First-principles data

crystal, space group, theory, result
Y2AlSe, Cmcm, DFT-r2SCAN, C11 109 GPa; C12 37.3 GPa; C13 63.2 GPa; C22 183 GPa; C23 26.9 GPa; C33 119 GPa
Ni4AlSi2, P21/m, DFT-r2SCAN, Re εr at 633 nm wavelength -2.1; Im(ε) at 633 nm 14